1. Ta$_2$Nb$_2$TiMoN$_6$ [P-6]: PBE volume 11.3 Å³ per atom
2. gallium aluminum nitride (Ga$_5$AlN$_6$) [Cm], (001) in-plane biaxial strain of -3.6%: SevenNet-l3i5 (machine-learned potential) volume 11.0 Å³ per atom
3. ordered Sn$_{0.125}$Si$_{0.875}$ [R3]: PBE volume 19.9 Å³ per atom
4. ordered W$_{0.25}$Mo$_{0.75}$S$_2$ [P-6m2]: rev-vdW-DF2 volume 18.1 Å³ per atom
5. manganese thallium indium oxide (Mn$_2$TlIn$_3$O$_8$) [R3m]: PBE+U volume 14.0 Å³ per atom
6. cesium gold gallium iodide (Cs$_2$AuGaI$_6$) [P4/mmm]: r2SCAN volume 39.6 Å³ per atom
7. NiSn4 [Ccce]: r2SCAN volume 22.7 Å³ per atom
8. ordered In$_{0.2}$Ga$_{0.8}$N [R3m]: PET-OMat-S (machine-learned potential) volume 12.6 Å³ per atom
9. InGaAl2Se6 [Pm]: PBEsol volume 25.8 Å³ per atom
10. lanthanum palladium germanide (LaPd$_2$Ge$_2$) [I4/mmm], uniaxially strained by +3% along [100]: r2SCAN volume 19.7 Å³ per atom
11. NbMo$_3$S$_7$Se [Pm], (001) in-plane biaxial strain of +3%: r²SCAN+D3(BJ) volume 19.4 Å³ per atom
12. Cd$_5$ZnSSe$_5$ [Pm], uniaxially strained by +1.2% along [010]: RPBE volume 29.0 Å³ per atom